Compound & Symmetry & Theory & Remark & Net magnetic moment [μB/atom] \\
\hline
tetragonal VMnN & I$\bar{4}$m2, tetragonal & r²SCAN & doubtful & 0.5 \\
rhombohedral Fe$_{2}$PI & R$\bar{3}$m, rhombohedral & GGA-PBE & - & 0.5 \\
cubic cobalt monogermanide (CoGe) & Pm$\bar{3}$m, cubic & HSE03 & - & 0.5 \\
hexagonal RhCu & P$\bar{6}$m2, hexagonal & GGA-PBEsol & doubtful & 0.1 \\